## Ti3Ru3SiSb2 (P-62m)
r2SCAN results
formation energy: -0.58 eV/atom

## Rb2RhH5 (P42nm)
r2SCAN results
formation energy: -0.24 eV/atom

## TaVSi (P-62m)
r2SCAN results
formation energy: -0.62 eV/atom

## MnSO<sub>4</sub> (manganous sulfate) (I4<sub>1</sub>/amd)
r2SCAN+U results
formation energy: -1.80 eV/atom
lab value: MnSO4 (Cmcm): formation enthalpy = -254.6 kcal/mol (298 K, evaluated from literature data)

## CaZrO3 (R3c)
r2SCAN results
formation energy: -3.58 eV/atom
lab value: CaZrO3 (perovskite, Pnma): formation enthalpy = -1766.9 kJ/mol (298.15 K)

## Cr<sub>2</sub>TiO<sub>5</sub> (Cc)
r2SCAN+U results
formation energy: -2.70 eV/atom

## BeCN<sub>2</sub> (R3m)
r2SCAN+rVV10 results
formation energy: -0.52 eV/atom

## Ta<sub>4</sub>VB<sub>4</sub> (C2/m)
PBE results
formation energy: -0.73 eV/atom

## Ca<sub>4</sub>P<sub>2</sub>Te (C2/m)
HSE06 results
formation energy: -1.36 eV/atom

## Sr<sub>3</sub>BrClF<sub>4</sub> (Cmmm)
PBE results
formation energy: -3.41 eV/atom

## RbLaHf<sub>2</sub>O<sub>6</sub> (P4/mmm)
r2SCAN+rVV10 results
formation energy: -3.61 eV/atom

## FeAuSeI (I212121)
PBE results
formation energy: 0.01 eV/atom

## La4PdO7 (C2/m)
r2SCAN+rVV10 results
formation energy: -3.25 eV/atom

## Sr<sub>4</sub>V<sub>3</sub>O<sub>9</sub> (Immm)
PBE results
formation energy: -2.65 eV/atom

## LaIrAs (I4<sub>1</sub>md)
r2SCAN results
formation energy: -1.17 eV/atom

## URuRhZn (P4/nmm)
r2SCAN results
formation energy: -0.44 eV/atom